According to r2SCAN, CaNiSi2 (space group P63/mmc) (+1% uniaxial strain along [0001]) has a mean transverse strain of -0.114 %. At the r2SCAN level, CrPt7 (space group I4/mmm, no. 139) (uniaxial strain ∥ [001]: +1.5%) shows a mean transverse strain of -0.530 %. According to PBEsol, NpGa3 (space group P4/mmm, no. 123) (uniaxial strain ∥ [110]: +2.25%) (remark: not the ground state) has a mean transverse strain of -0.537 %. According to r2SCAN, ordered Ta0.75Nb0.25Ru (space group I4/mmm, no. 139) (uniaxial strain ∥ [110]: +0.8%) has a mean transverse strain of -0.220 %. At the r²SCAN+rVV10 level, ZrSn2PtS8 (space group P3m1, no. 156) (uniaxial strain ∥ [1-100]: +2%) shows a mean transverse strain of -0.572 %. At the r2SCAN level, hexagonal FeGe (space group P6/mmm, no. 191) (uniaxial strain ∥ [0001]: +3%) shows a mean transverse strain of -0.351 %. At the HSE06+D3 level, Ga7AlTeSe7 (space group P3m1, no. 156) (uniaxial strain ∥ [1-100]: -1%) shows a mean transverse strain of 0.260 %. At the r2SCAN level, Ti4NiGaN2 (space group P-6m2) (-1% uniaxial strain along [1-100]) shows a mean transverse strain of 0.292 %. According to r2SCAN, ordered Sn0.8Ge0.2Te (space group I4/mmm, no. 139) (uniaxial strain ∥ [001]: +1.5%) has a mean transverse strain of -0.029 %. At the HSE06 level, Al2SSe2 (space group I41md) (-2.4% uniaxial strain along [110]) shows a mean transverse strain of 1.012 %. At the r2SCAN level, CuCN2 (space group R-3m, no. 166) (uniaxial strain ∥ [0001]: -4.5%) shows a mean transverse strain of 2.148 %. At the r2SCAN level, V5S4 (space group I4/m, no. 87) (uniaxial strain ∥ [001]: -0.5%) shows a mean transverse strain of 0.100 %.